Simulation summary

Crystal & Space group & Case & Functional & First inflection of the O K edge with half a hole [eV] & First peak of the O K edge with half a hole [eV] & Cross-section at the first peak of the O K edge with half a hole [Mb] & Tallest peak of the O K edge with half a hole [eV] \\
\hline
V$_3$(O$_2$)F$_{13}$ & #11 & element: O, hole: half & r2SCAN, with half a hole & 531.2 & 533.1 & 2.303 & 535.3 \\